{"formula": "cubic ordered Ba0.5Sr0.5Mg2", "sg": "F-43m", "case": "neutral barium interstitial (Ba_i), supercell of 24 atoms", "xc": "vdW-DF-cx", "D(E) averaged from about 0.4 eV below to about 0.4 eV above E_F [states/eV per atom]": 0.755}
{"formula": "orthorhombic Ba2Zn4In3Sn", "sg": "C222", "case": "substitutional copper impurity at the zinc site (Cu_Zn) (site 2 of 3), sublattice concentration 1/12", "xc": "hybrid DFT (HSE06)", "D(E) averaged from about 0.4 eV below to about 0.4 eV above E_F [states/eV per atom]": 0.378}
{"formula": "Ti5Cu3Al2", "sg": "P3m1", "case": "neutral Al-on-Cu antisite (site 3 of 3), 40-atom cell, from the pure elements", "xc": "hybrid DFT (HSE06)", "remark": "doubtful: it includes the strain energy of another functional's geometry", "energy of formation [eV]": -0.22}
{"formula": "OII-HfO2", "case": "substitutional cobalt impurity at the hafnium site (Co_Hf), 25% Co doping", "xc": "evGW0@r²SCAN", "remark": "doubtful: the cells may be in different spin or electronic states, so their differences needn't come from the stated change", "calculated largest eigenvalue gap in the neighborhood of the Fermi level [eV]": 1.783, "calculated gap between the highest occupied and lowest unoccupied levels [eV]": 1.783, "experiment": "undoped HfO2 (monoclinic, P21/c): band gap 6.0 eV (approximate)"}